Q: What does DD-PBE0 on HSE06 geometries give for the point defect O_i in cubic Y2O3 in Ia-3, #206 (-1 charge state, S = 1/2, symmetry close to C1) (remark: this charge is never the stable one)?
A: The total oxygen spin population is 1.01 electrons and the total yttrium spin population is -0.01 electrons.